At the r2SCAN meta-GGA level, Ba₂Cu₂O₃ [C2/m] shows a formation energy from the elements of -1.83 eV per atom.
At the HSE06+D3 level, (SeOF₃)(PF₆) [Pnma] shows a formation energy from the elements of -1.95 eV per atom.